First-principles data

r²SCAN gives WFe5 [P-62m] a lowest optical phonon at the zone centre (negative if imaginary) of 155.8 cm⁻¹.

revTPSS predicts that ZrVSi [P4/nmm] has a density of states within about 0.2 eV of the Fermi level of 0.490 states/eV per atom.

MACE-MPA-0 (machine-learned potential) predicts that ordered Ta0.8Nb0.2 [P-1] has a volume of 18.3 Å³ per atom.

r²SCAN predicts that Pb3Ge5 [Amm2] (remark: without LO-TO splitting) has a highest zone-center phonon frequency of 229 cm⁻¹.

HSE gives Pb3SnTe4 [R-3m] a volume of 34.0 Å³ per atom.

PET-OMat-S+D3(BJ) (machine-learned potential) gives arsenious sulfide [Pnma] a lowest optical phonon at the zone centre (negative if imaginary) of 16.09 cm⁻¹.

GGA-PBEsol gives Ni5ZnSe [P4/mmm] a resistivity at 300 K of 27.1 μΩ cm.

GFN1-xTB (tight binding) predicts that B3N2P [R32] has a bulk modulus of 62 GPa.

HISS gives Y4ZnGa3 [P4/mmm] a density of states within about 0.2 eV of the Fermi level of 0.342 states/eV per atom.

HSEsol predicts that NaGeSb [R3m] has a calculated smallest direct gap of 0.668 eV.

LDA predicts that ReWCr10 [C2/m] (remark: doubtful: it includes the strain energy of another functional's geometry) has a formation energy of 0.19 eV per atom.

HSE06+BSE gives MgY2O4 [Fd-3m] a refractive index at 589 nm with excitons of 1.979.

LDA gives Pd2B [Pnnm] (+2% uniaxial strain along [001]) a density of states within about 0.2 eV of the Fermi level of 0.282 states/eV per atom.

PBEsol+SOC gives copper(II) metavanadate [P-1] (+1% uniaxial strain along [001]) a net magnetic moment of 0.11 μB per atom.

GGA-PBEsol predicts that V3Co2Ir [C2/m] has a longitudinal speed of sound in a polycrystal of 6.050 km/s, a transverse speed of sound in a polycrystal of 2.979 km/s and an elastic Debye temperature of 434.4 K.

SCAN+rVV10 gives Pt5Cu [P-62m] a volume of 14.3 Å³ per atom.